Simulation summary

At the GGA-PBEsol level, the (101) surface of CuO (P42/mmc) (10.3 Å film) shows a DOS within ~0.2 eV of EF of 0.599 states/eV per atom.
According to GGA-PBE, the (001) face of CdSnO3 (C2/m, #12) (thickness t = 14.1 Å) has a VBM depth below vacuum of 6.91 eV.
At the DFT-LDA level, the (001) face of TiGeO4 (I41/a, #88) (thickness t = 10.2 Å) shows a VBM depth below vacuum of 7.36 eV.
According to GGA-PBEsol, C-site Cl (site 1 of 3) in Hf6C5 (C2/m, #12) (6.67% Cl doping) has a DOS within ~0.4 eV of EF of 0.269 states/eV per atom.
According to r²SCAN, Te-site Se in Mo3InTe3 (P63/m, #176) (8.33% Se doping) has a calculated electronic gap between occupied and empty levels of 0.000 eV.
According to MACE-MPA-0 (machine-learned potential), a neutral O vacancy (site 6 of 6) in HfZr3O8 (Pmm2) (24-atom cell, from the pure elements) has a formation energy E_f of 6.03 eV.
According to GGA-PBE, the (110) surface of zinc-blende AlP (F-43m) (9.7 Å film) has a surface energy of 0.90 J m⁻².
At the vdW-DF-C09 level, Co-site Fe (next to 6 Co, 6 Ge and 1 Si) in Co4SiGe3 (R3, #146) (-1% biaxial strain in the (0001) plane (cubic {111}), 25% Fe substitution) shows a net spin magnetic moment per cell of 1.04 μB and a maximum spin magnetic moment on a single atom of 0.585 μB.